Relaxed structures from a DFT study of interstitial Zr at the 30° Shockley partial in Si (Fd-3m)

They can include metastable forms and reference structures, such as a clean host or a free molecule. Learned potentials proposed many of the starting structures, and made any amorphous part.

The defect in the perfect supercell (Si576Zr, charge +3, net moment 1 μB), relaxed in r2SCAN:
577
Lattice="20.0042 -18.8602 0 20.0042 18.8602 0 0 0 15.3993" pbc="T T T"
Si 20.002 -16.499 0.001
Si 22.226 -15.718 0.001
Si 15.557 -13.355 0
Si 22.217 -13.362 0.001
Si 17.78 -12.571 0.001
Si 24.442 -12.578 0.004
Si 11.114 -10.214 0
Si 17.776 -10.215 0
Si 24.419 -10.222 0.005
Si 13.336 -9.43 0
Si 19.998 -9.428 0.001
Si 26.637 -9.418 0.034
Si 13.335 -7.073 0
Si 19.997 -7.071 0
Si 26.645 -7.063 0.001
Si 8.893 -6.289 0
Si 15.556 -6.288 0
Si 22.217 -6.283 0.002
Si 28.871 -6.271 0.023
Si 8.891 -3.932 0
Si 15.557 -3.931 0
Si 22.22 -3.926 0
Si 28.878 -3.908 0
Si 35.578 -3.905 0.011
Si 4.449 -3.145 0
Si 11.113 -3.149 0
Si 17.779 -3.146 0
Si 24.44 -3.137 0.002
Si 31.095 -3.116 0.034
Si 4.444 -0.789 0.001
Si 11.113 -0.792 0
Si 17.782 -0.789 0
Si 24.445 -0.781 0
Si 31.114 -0.756 0.005
Si 37.791 -0.774 0.002
Si 0.006 0.005 0.001
Si 6.667 -0.009 0
Si 13.335 -0.01 -0.001
Si 20.003 -0.002 0
Si 26.666 0.006 0.002
Si 33.343 0.009 0.004
Si 6.659 2.348 0.002
Si 13.338 2.347 0.001
Si 20.008 2.355 0
Si 26.671 2.363 0
Si 33.341 2.368 0.001
Si 8.884 3.123 0.001
Si 15.563 3.123 0.002
Si 22.229 3.143 0
Si 28.892 3.148 0.001
Si 35.565 3.148 0.001
Si 8.873 5.479 0.011
Si 15.579 5.478 0.007
Si 22.233 5.499 0
Si 28.896 5.505 0
Si 11.108 6.232 0.006
Si 17.795 6.277 0
Si 24.453 6.288 0
Si 31.118 6.289 0
Si 17.81 8.633 0.006
Si 24.455 8.644 0
Si 20.026 9.432 0.002
Si 26.676 9.431 0
Si 20.015 11.789 0.002
Si 26.675 11.787 0
Si 15.61 12.597 0.006
Si 22.236 12.576 0
Si 22.231 14.932 0.001
Si 17.799 15.73 0.001
Si 11.042 8.573 0.072
Si 13.41 9.38 0.111
Si 13.383 11.878 0.076
Si 18.893 -15.714 1.926
Si 18.888 -13.358 1.926
Si 25.55 -13.367 1.928
Si 14.447 -12.571 1.925
Si 21.111 -12.573 1.927
Si 14.446 -10.214 1.925
Si 21.103 -10.217 1.926
Si 27.76 -10.228 1.94
Si 10.003 -9.43 1.925
Si 16.668 -9.429 1.925
Si 23.323 -9.426 1.933
Si 10.003 -7.073 1.925
Si 16.667 -7.072 1.925
Si 23.326 -7.071 1.926
Si 29.996 -7.065 1.936
Si 12.225 -6.289 1.925
Si 18.888 -6.286 1.926
Si 25.547 -6.279 1.933
Si 5.558 -3.931 1.925
Si 12.224 -3.932 1.925
Si 18.89 -3.929 1.925
Si 25.551 -3.922 1.926
Si 32.233 -3.903 1.94
Si 7.781 -3.148 1.925
Si 14.446 -3.147 1.925
Si 21.11 -3.142 1.926
Si 27.771 -3.134 1.933
Si 34.458 -3.13 1.933
Si 1.113 -0.783 1.926
Si 7.778 -0.791 1.926
Si 14.448 -0.791 1.925
Si 21.114 -0.786 1.925
Si 27.779 -0.776 1.925
Si 34.455 -0.772 1.929
Si 3.336 -0.001 1.926
Si 10.001 -0.01 1.925
Si 16.67 -0.009 1.926
Si 23.335 0.002 1.926
Si 29.999 0.013 1.933
Si 36.679 0.008 1.927
Si 9.998 2.347 1.928
Si 16.677 2.348 1.928
Si 3.33 2.355 1.926
Si 23.339 2.359 1.925
Si 30.005 2.369 1.926
Si 36.674 2.364 1.926
Si 5.552 3.137 1.927
Si 12.223 3.122 1.928
Si 18.896 3.138 1.925
Si 25.56 3.146 1.926
Si 32.229 3.149 1.927
Si 12.223 5.478 1.942
Si 18.903 5.495 1.927
Si 25.563 5.502 1.925
Si 32.229 5.506 1.925
Si 14.45 6.246 1.927
Si 7.769 6.277 1.933
Si 21.123 6.285 1.925
Si 27.785 6.289 1.925
Si 21.128 8.641 1.927
Si 27.786 8.645 1.924
Si 16.709 9.441 1.926
Si 23.348 9.431 1.926
Si 16.692 11.797 1.941
Si 23.344 11.788 1.925
Si 18.913 12.582 1.928
Si 25.566 12.573 1.925
Si 18.902 14.938 1.928
Si 21.124 15.721 1.926
Si 29.974 -9.419 1.965
Si 32.208 -6.26 1.966
Si 14.507 8.603 2.017
Si 11.114 -10.214 3.85
Si 13.336 -9.429 3.85
Si 13.335 -7.073 3.85
Si 19.998 -7.072 3.85
Si 8.892 -6.289 3.85
Si 15.557 -6.287 3.85
Si 8.891 -3.932 3.85
Si 15.557 -3.931 3.85
Si 4.449 -3.144 3.85
Si 11.113 -3.148 3.85
Si 24.446 -0.782 3.85
Si 20.008 2.355 3.85
Si 26.672 2.362 3.85
Si 22.229 3.143 3.85
Si 22.233 5.499 3.85
Si 28.896 5.505 3.85
Si 17.789 6.282 3.85
Si 24.453 6.287 3.85
Si 24.457 8.644 3.85
Si 20.019 9.433 3.85
Si 26.677 9.431 3.85
Si 26.675 11.787 3.849
Si 20.002 -16.501 3.851
Si 22.225 -15.718 3.851
Si 15.557 -13.355 3.85
Si 22.22 -13.361 3.851
Si 17.779 -12.571 3.85
Si 24.441 -12.576 3.852
Si 17.777 -10.215 3.85
Si 24.434 -10.22 3.853
Si 19.998 -9.428 3.852
Si 26.652 -9.427 3.858
Si 26.662 -7.07 3.852
Si 22.219 -6.283 3.852
Si 28.88 -6.276 3.858
Si 22.221 -3.927 3.85
Si 28.89 -3.92 3.853
Si 35.571 -3.918 3.854
Si 17.779 -3.146 3.85
Si 24.442 -3.138 3.852
Si 31.108 -3.126 3.858
Si 4.445 -0.788 3.85
Si 11.112 -0.792 3.85
Si 17.783 -0.79 3.85
Si 31.117 -0.77 3.853
Si 37.789 -0.779 3.851
Si 0.003 0.003 3.85
Si 6.668 -0.005 3.85
Si 13.335 -0.01 3.851
Si 20.003 -0.002 3.85
Si 26.667 0.005 3.851
Si 33.34 0.009 3.852
Si 13.338 2.346 3.853
Si 6.663 2.351 3.851
Si 33.341 2.366 3.851
Si 8.886 3.133 3.851
Si 15.56 3.129 3.85
Si 28.893 3.149 3.852
Si 35.564 3.149 3.851
Si 8.882 5.489 3.854
Si 15.57 5.486 3.858
Si 11.103 6.275 3.855
Si 31.118 6.289 3.85
Si 11.107 8.631 3.865
Si 17.8 8.639 3.857
Si 13.318 9.443 3.87
Si 13.347 11.798 3.866
Si 20.017 11.79 3.853
Si 15.567 12.586 3.855
Si 22.238 12.576 3.851
Si 22.232 14.932 3.85
Si 17.79 15.725 3.851
Si 18.893 -15.714 5.775
Si 18.889 -13.358 5.775
Si 25.552 -13.365 5.774
Si 14.447 -12.571 5.775
Si 21.111 -12.573 5.775
Si 14.445 -10.214 5.774
Si 21.107 -10.217 5.775
Si 27.771 -10.222 5.774
Si 10.004 -9.43 5.775
Si 16.667 -9.429 5.774
Si 23.327 -9.428 5.776
Si 29.99 -9.426 5.777
Si 10.003 -7.073 5.774
Si 16.667 -7.072 5.775
Si 23.329 -7.071 5.775
Si 30.002 -7.069 5.774
Si 12.225 -6.289 5.774
Si 18.889 -6.286 5.775
Si 25.549 -6.281 5.775
Si 32.22 -6.272 5.777
Si 5.559 -3.93 5.775
Si 12.224 -3.932 5.775
Si 18.89 -3.93 5.774
Si 25.554 -3.924 5.775
Si 32.231 -3.915 5.774
Si 7.781 -3.147 5.774
Si 14.446 -3.148 5.775
Si 21.11 -3.142 5.774
Si 27.774 -3.135 5.775
Si 34.453 -3.132 5.774
Si 1.113 -0.784 5.775
Si 7.778 -0.79 5.774
Si 14.448 -0.792 5.775
Si 21.114 -0.786 5.774
Si 27.781 -0.778 5.775
Si 34.455 -0.776 5.774
Si 3.336 -0.001 5.775
Si 10.001 -0.008 5.775
Si 16.67 -0.008 5.774
Si 23.335 0.002 5.774
Si 30.001 0.009 5.776
Si 36.677 0.007 5.775
Si 9.999 2.349 5.774
Si 16.676 2.349 5.773
Si 3.33 2.355 5.775
Si 23.34 2.358 5.774
Si 30.006 2.366 5.776
Si 36.674 2.363 5.775
Si 5.553 3.139 5.775
Si 12.221 3.131 5.774
Si 18.896 3.139 5.774
Si 25.561 3.145 5.775
Si 32.228 3.149 5.775
Si 12.224 5.488 5.774
Si 18.902 5.495 5.773
Si 25.564 5.502 5.774
Si 32.229 5.506 5.775
Si 7.769 6.282 5.774
Si 14.444 6.278 5.773
Si 21.122 6.285 5.774
Si 27.785 6.289 5.774
Si 14.46 8.635 5.766
Si 21.128 8.642 5.772
Si 27.787 8.646 5.774
Si 16.678 9.437 5.772
Si 23.348 9.431 5.774
Si 16.683 11.793 5.773
Si 23.345 11.788 5.775
Si 18.904 12.58 5.774
Si 25.567 12.573 5.775
Si 18.9 14.936 5.774
Si 21.122 15.72 5.775
Si 20.003 -16.501 7.699
Si 22.225 -15.718 7.699
Si 15.557 -13.355 7.699
Si 22.22 -13.361 7.699
Si 17.78 -12.571 7.699
Si 24.441 -12.576 7.697
Si 11.114 -10.214 7.7
Si 17.775 -10.215 7.699
Si 24.437 -10.22 7.698
Si 13.336 -9.429 7.7
Si 19.996 -9.428 7.698
Si 26.657 -9.426 7.692
Si 13.335 -7.073 7.699
Si 19.998 -7.072 7.7
Si 26.662 -7.07 7.697
Si 8.893 -6.289 7.7
Si 15.557 -6.288 7.7
Si 22.219 -6.283 7.698
Si 28.88 -6.276 7.689
Si 8.891 -3.932 7.699
Si 15.558 -3.931 7.7
Si 22.221 -3.927 7.699
Si 28.89 -3.92 7.697
Si 35.571 -3.918 7.694
Si 4.45 -3.144 7.699
Si 11.114 -3.149 7.7
Si 17.779 -3.146 7.699
Si 24.441 -3.138 7.697
Si 31.11 -3.13 7.692
Si 4.445 -0.788 7.699
Si 11.113 -0.792 7.699
Si 17.783 -0.79 7.699
Si 24.446 -0.782 7.699
Si 31.118 -0.773 7.698
Si 37.789 -0.779 7.698
Si 0.004 0.003 7.699
Si 6.668 -0.005 7.699
Si 13.335 -0.009 7.7
Si 20.003 -0.002 7.699
Si 26.667 0.005 7.698
Si 33.34 0.009 7.697
Si 13.337 2.348 7.697
Si 6.663 2.351 7.698
Si 20.008 2.355 7.699
Si 26.672 2.362 7.7
Si 33.341 2.366 7.699
Si 8.886 3.133 7.698
Si 15.56 3.127 7.697
Si 22.229 3.143 7.699
Si 35.564 3.148 7.699
Si 28.892 3.15 7.698
Si 8.882 5.489 7.694
Si 15.572 5.484 7.685
Si 22.233 5.499 7.698
Si 28.896 5.506 7.699
Si 11.104 6.274 7.693
Si 17.79 6.281 7.699
Si 24.454 6.287 7.699
Si 31.118 6.289 7.699
Si 11.107 8.628 7.688
Si 17.803 8.638 7.684
Si 24.456 8.644 7.698
Si 13.315 9.445 7.662
Si 20.021 9.434 7.697
Si 26.677 9.431 7.699
Si 13.349 11.799 7.687
Si 20.014 11.789 7.696
Si 26.676 11.787 7.7
Si 15.568 12.586 7.693
Si 22.236 12.576 7.699
Si 22.232 14.932 7.699
Si 17.79 15.724 7.698
Si 14.521 8.593 9.493
Si 18.893 -15.714 9.624
Si 18.889 -13.358 9.624
Si 25.549 -13.367 9.62
Si 14.447 -12.571 9.624
Si 21.111 -12.573 9.623
Si 14.446 -10.214 9.625
Si 21.102 -10.217 9.622
Si 27.763 -10.23 9.612
Si 10.004 -9.43 9.625
Si 16.668 -9.429 9.625
Si 23.321 -9.426 9.615
Si 29.981 -9.418 9.596
Si 10.003 -7.073 9.625
Si 16.667 -7.072 9.624
Si 23.326 -7.07 9.624
Si 29.995 -7.064 9.611
Si 12.225 -6.289 9.624
Si 18.888 -6.286 9.624
Si 25.547 -6.278 9.616
Si 32.21 -6.267 9.595
Si 5.559 -3.93 9.624
Si 12.224 -3.932 9.624
Si 18.89 -3.93 9.624
Si 25.55 -3.921 9.622
Si 32.236 -3.905 9.612
Si 7.781 -3.147 9.624
Si 14.446 -3.148 9.624
Si 21.11 -3.142 9.624
Si 27.771 -3.134 9.616
Si 34.459 -3.129 9.616
Si 1.113 -0.784 9.623
Si 7.778 -0.791 9.623
Si 14.448 -0.791 9.624
Si 21.114 -0.785 9.624
Si 27.779 -0.776 9.624
Si 34.456 -0.772 9.621
Si 3.336 -0.001 9.624
Si 10.001 -0.01 9.624
Si 16.671 -0.009 9.623
Si 23.335 0.002 9.624
Si 29.998 0.015 9.616
Si 36.679 0.007 9.623
Si 9.998 2.347 9.621
Si 16.677 2.347 9.62
Si 3.33 2.355 9.623
Si 23.339 2.359 9.624
Si 30.005 2.371 9.623
Si 36.675 2.364 9.623
Si 5.553 3.137 9.623
Si 12.223 3.125 9.624
Si 18.897 3.138 9.623
Si 25.56 3.146 9.624
Si 32.229 3.149 9.623
Si 12.222 5.483 9.609
Si 18.904 5.494 9.621
Si 25.563 5.503 9.624
Si 32.229 5.506 9.624
Si 14.451 6.24 9.619
Si 7.768 6.276 9.616
Si 21.124 6.285 9.623
Si 27.785 6.289 9.624
Si 21.129 8.641 9.62
Si 27.786 8.645 9.624
Si 16.717 9.442 9.618
Si 23.349 9.431 9.623
Si 16.688 11.797 9.608
Si 23.345 11.788 9.623
Si 18.911 12.581 9.623
Si 25.566 12.573 9.624
Si 18.902 14.938 9.621
Si 21.125 15.72 9.624
Si 13.46 9.347 11.427
Si 20.002 -16.501 11.549
Si 22.225 -15.719 11.548
Si 15.557 -13.355 11.549
Si 22.217 -13.362 11.548
Si 17.78 -12.571 11.549
Si 24.441 -12.579 11.545
Si 11.114 -10.214 11.55
Si 17.776 -10.215 11.549
Si 24.416 -10.222 11.543
Si 13.336 -9.43 11.55
Si 19.998 -9.428 11.549
Si 26.633 -9.417 11.511
Si 13.335 -7.073 11.549
Si 19.997 -7.071 11.549
Si 26.645 -7.062 11.549
Si 8.893 -6.289 11.549
Si 15.557 -6.288 11.549
Si 22.217 -6.282 11.548
Si 28.869 -6.269 11.52
Si 8.891 -3.932 11.549
Si 15.557 -3.931 11.549
Si 22.22 -3.926 11.549
Si 28.877 -3.907 11.549
Si 35.574 -3.909 11.537
Si 4.45 -3.144 11.549
Si 11.114 -3.149 11.549
Si 17.779 -3.146 11.549
Si 24.44 -3.137 11.547
Si 31.093 -3.112 11.512
Si 4.445 -0.788 11.549
Si 11.113 -0.792 11.549
Si 17.782 -0.79 11.549
Si 24.445 -0.781 11.549
Si 31.113 -0.753 11.543
Si 37.789 -0.777 11.547
Si 0.005 0.003 11.549
Si 6.668 -0.007 11.549
Si 13.335 -0.011 11.549
Si 20.003 -0.002 11.549
Si 26.666 0.007 11.548
Si 33.343 0.01 11.545
Si 13.338 2.346 11.548
Si 6.661 2.35 11.547
Si 20.008 2.354 11.548
Si 26.671 2.363 11.549
Si 33.341 2.368 11.549
Si 8.887 3.126 11.548
Si 15.563 3.122 11.546
Si 22.229 3.143 11.549
Si 28.893 3.148 11.549
Si 35.565 3.148 11.549
Si 8.874 5.484 11.538
Si 15.579 5.478 11.542
Si 22.233 5.499 11.548
Si 28.895 5.505 11.55
Si 11.109 6.25 11.546
Si 17.795 6.277 11.549
Si 24.453 6.288 11.549
Si 31.118 6.289 11.549
Si 11.074 8.601 11.492
Si 17.811 8.633 11.542
Si 24.456 8.644 11.549
Si 20.026 9.432 11.546
Si 26.677 9.431 11.549
Si 13.367 11.839 11.487
Si 20.016 11.789 11.547
Si 26.675 11.787 11.549
Si 15.594 12.589 11.545
Si 22.238 12.576 11.549
Si 22.232 14.933 11.549
Si 17.797 15.725 11.548
Si 18.896 -15.713 13.475
Si 18.889 -13.356 13.474
Si 25.535 -13.376 13.474
Si 14.447 -12.571 13.475
Si 21.113 -12.572 13.475
Si 27.621 -10.269 13.468
Si 14.446 -10.214 13.474
Si 21.104 -10.216 13.474
Si 29.827 -9.516 13.509
Si 10.003 -9.43 13.474
Si 16.668 -9.429 13.475
Si 23.326 -9.425 13.474
Si 10.003 -7.073 13.474
Si 16.666 -7.072 13.474
Si 23.323 -7.069 13.474
Si 29.937 -7.027 13.468
Si 12.225 -6.289 13.474
Si 18.888 -6.286 13.475
Si 25.543 -6.276 13.475
Si 32.253 -6.093 13.509
Si 5.559 -3.93 13.474
Si 12.224 -3.932 13.474
Si 18.889 -3.929 13.474
Si 25.547 -3.92 13.474
Si 32.226 -3.761 13.469
Si 7.781 -3.147 13.474
Si 14.446 -3.148 13.474
Si 21.11 -3.142 13.474
Si 27.767 -3.13 13.475
Si 34.493 -3.117 13.474
Si 1.112 -0.784 13.474
Si 7.778 -0.79 13.474
Si 14.448 -0.791 13.474
Si 21.114 -0.785 13.474
Si 27.776 -0.773 13.474
Si 34.459 -0.756 13.474
Si 3.336 -0.003 13.474
Si 10.002 -0.01 13.474
Si 16.67 -0.008 13.474
Si 23.334 0.002 13.474
Si 29.999 0.01 13.474
Si 36.687 0.011 13.474
Si 9.999 2.347 13.475
Si 16.676 2.348 13.474
Si 3.326 2.353 13.474
Si 23.339 2.359 13.474
Si 30.005 2.368 13.475
Si 36.675 2.368 13.474
Si 5.551 3.128 13.474
Si 12.224 3.123 13.474
Si 18.897 3.137 13.474
Si 25.56 3.146 13.475
Si 32.229 3.148 13.475
Si 12.226 5.481 13.474
Si 18.905 5.493 13.474
Si 25.563 5.503 13.474
Si 32.229 5.506 13.474
Si 7.767 6.238 13.474
Si 14.458 6.229 13.475
Si 21.124 6.285 13.474
Si 27.785 6.289 13.475
Si 14.556 8.568 13.456
Si 21.128 8.641 13.473
Si 27.786 8.645 13.474
Si 16.729 9.44 13.474
Si 23.348 9.431 13.474
Zr 12.216 10.223 13.464
Si 16.691 11.794 13.474
Si 23.344 11.788 13.474
Si 18.913 12.581 13.473
Si 25.566 12.573 13.474
Si 18.902 14.938 13.475
Si 21.125 15.72 13.474
